First-principles data

## In<sub>3</sub>GaBi<sub>4</sub> (100) (P-43m, no. 215)
r2SCAN+rVV10 results
workfunction: 4.2 eV

## MgRh<sub>2</sub>P (130) (Cmcm, no. 63)
r²SCAN results
workfunction: 4.4 eV

## Zr<sub>4</sub>CuP (211) (P4/mcc, no. 124)
r²SCAN results
workfunction: 3.9 eV

## ω-RuCu<sub>2</sub>Al<sub>7</sub> (111)
r²SCAN results
workfunction: 4.4 eV

## ZrFe3 (Pm-3m), (221) surface
r²SCAN results
workfunction: 3.9 eV

## W<sub>2</sub>Si (101) (Fddd, no. 70)
r2SCAN+rVV10 results
workfunction: 4.7 eV

## NaPd<sub>2</sub>AuSi<sub>2</sub> (010) (Imma, no. 74)
r²SCAN results
workfunction: 3.7 eV

## Fe3CoAl4 (P4/mmm), (110) surface
r²SCAN results
workfunction: 4.6 eV

## V<sub>2</sub>BC (010) (Cmcm, no. 63)
r²SCAN results
workfunction: 4.5 eV

## (1 1 -2) Dy1 P2 Pt8 surface (C2/m, monoclinic)
r²SCAN results
workfunction: 5.0 eV

## YHf<sub>3</sub>N<sub>4</sub> (001) (C2/m, no. 12)
r²SCAN results
workfunction: 2.7 eV

## Hf<sub>4</sub>N (010) (Cmce, no. 64)
r2SCAN+rVV10 results
workfunction: 3.5 eV